Within RPBE, Si diffusion along the Σ3 (110) twist grain boundary in bcc Mo (remark: the same calculation in r2SCAN missed its lab check) is found to have a ΔE_sub of Si relative to the most stable Si state there of 0.00 eV, an energy difference between the substitutional Si–vacancy pair on Mo sites and the most stable state of Si there of 2.16 eV and an energy difference between the Si interstitial or interstitialcy and the most stable state of Si there of 3.40 eV.
Si diffusion along the Σ9 (221)[1-10] STGB in fcc Rh was studied in RPBE (remark: the same calculation in r2SCAN missed its lab check), where its ΔE_sub of Si relative to the most stable Si state there equals 0.00 eV, its energy difference between the substitutional Si–vacancy pair on Rh sites and the most stable state of Si there equals 1.10 eV and its energy difference between the Si interstitial or interstitialcy and the most stable state of Si there equals 0.01 eV.
Within r²SCAN, intragranular diffusion of Si in bulk Ir (remark: this method missed its lab check) is found to have a ΔE_sub of Si relative to the most stable Si state there of 0.00 eV and an energy difference between the substitutional Si–vacancy pair on Ir sites and the most stable state of Si there of 1.51 eV.